DFT results

formula & symmetry & theory & result \\
\hline
SrAuGa$_{2}$Sn & Imm2 & DFT-r2SCAN & Bader partial charge averaged over Sr sites 1.42 e; Bader partial charge averaged over Au sites -1.19 e; Bader partial charge averaged over Ga sites -0.10 e; Bader partial charge averaged over Sn sites -0.02 e \\
Ta6MoFe & I4/mmm & DFT-r2SCAN & Bader partial charge averaged over Ta sites 0.23 e; Bader partial charge averaged over Mo sites -0.68 e; Bader partial charge averaged over Fe sites -0.68 e \\
Sc$_{4}$SnBiO & Cmcm & DFT-r2SCAN & Bader partial charge averaged over Sc sites 1.44 e; Bader partial charge averaged over Sn sites -2.27 e; Bader partial charge averaged over Bi sites -1.96 e; Bader partial charge averaged over O sites -1.52 e \\
KEuCu$_{2}$Te$_{4}$ & P4mm & r2SCAN+rVV10 & Bader partial charge averaged over K sites 0.79 e; Bader partial charge averaged over Eu sites 1.39 e; Bader partial charge averaged over Cu sites 0.18 e; Bader partial charge averaged over Te sites -0.63 e \\
Sc$_{2}$RuPt & P4/mmm & DFT-r2SCAN & Bader partial charge averaged over Sc sites 1.59 e; Bader partial charge averaged over Ru sites -1.35 e; Bader partial charge averaged over Pt sites -1.82 e \\
ordered Ba$_{0.75}$Ca$_{0.25}$ & P4/mmm & DFT-r2SCAN & Bader partial charge averaged over Ba sites 0.30 e; Bader partial charge averaged over Ca sites -0.91 e \\
IrSiS & P2$_{1}$ & DFT-r2SCAN & Bader partial charge averaged over Ir sites -0.78 e; Bader partial charge averaged over Si sites 1.50 e; Bader partial charge averaged over S sites -0.73 e \\
beta-MoSi2 & P6222 & DFT-r2SCAN & Bader partial charge averaged over Mo sites 0.19 e; Bader partial charge averaged over Si sites -0.09 e \\
SrZr$_{6}$O$_{2}$F$_{22}$ & P6$_{3}$mc & DFT-r2SCAN & Bader partial charge averaged over Sr sites 1.79 e; Bader partial charge averaged over Zr sites 2.89 e; Bader partial charge averaged over O sites -1.25 e; Bader partial charge averaged over F sites -0.76 e \\
C$_{18}$H$_{18}$GeSn & P$\bar{1}$ & r2SCAN+rVV10 & Bader partial charge averaged over Sn sites 1.33 e; Bader partial charge averaged over Ge sites 0.84 e; Bader partial charge averaged over C sites -0.11 e; Bader partial charge averaged over H sites -0.01 e \\
Fe$_{3}$W$_{4}$N$_{8}$ & C2/m & DFT-r2SCAN & Bader partial charge averaged over Fe sites 1.37 e; Bader partial charge averaged over W sites 1.90 e; Bader partial charge averaged over N sites -1.46 e \\
C20H22N4O6 & P-1 & r2SCAN+rVV10 & Bader partial charge averaged over C sites 0.19 e; Bader partial charge averaged over H sites 0.12 e; Bader partial charge averaged over O sites -0.76 e; Bader partial charge averaged over N sites -0.51 e \\
VCoRh & Cm & DFT-r2SCAN & Bader partial charge averaged over V sites 1.14 e; Bader partial charge averaged over Co sites -0.21 e; Bader partial charge averaged over Rh sites -0.93 e \\
AgCoF$_{4}$ & P$\bar{1}$ & r2SCAN+U & Bader partial charge averaged over Ag sites 0.90 e; Bader partial charge averaged over Co sites 1.92 e; Bader partial charge averaged over F sites -0.71 e \\
Sr$_{9}$Sn$_{3}$N$_{2}$ & P$\bar{3}$m1 & DFT-r2SCAN & Bader partial charge averaged over Sr sites 1.27 e; Bader partial charge averaged over Sn sites -2.35 e; Bader partial charge averaged over N sites -2.00 e \\
K$_{2}$AgU$_{3}$Se$_{8}$ & Cm & r2SCAN+rVV10 & Bader partial charge averaged over K sites 0.83 e; Bader partial charge averaged over Ag sites 0.39 e; Bader partial charge averaged over U sites 1.99 e; Bader partial charge averaged over Se sites -1.00 e \\